Calculated properties

Calculations on CsRbAgSbCl6 [F-43m, no. 216] with GGA-PBEsol (remark: doubtful: the cell and its end members may not have kept one structure) yield an energy of mixing from Cs2AgSbCl6 and Rb2AgSbCl6 in the Fm-3m structure of 0.209 meV/atom.